Computed values

AsO₂ (space group Pnma); an independent-particle absorption spectrum (r2SCAN, shifted to G0W0's gap); birefringence (λ = 230 nm) 0.039; refractive index at a wavelength of 230 nm 1.96; calculated absorption onset offset E_onset − Eg 0.15 eV
As₈O₁₁ (space group P-1); an independent-particle absorption spectrum (r2SCAN, shifted to G0W0's gap); birefringence (λ = 230 nm) 0.083; refractive index at a wavelength of 230 nm 2.20; calculated absorption onset offset E_onset − Eg 0.11 eV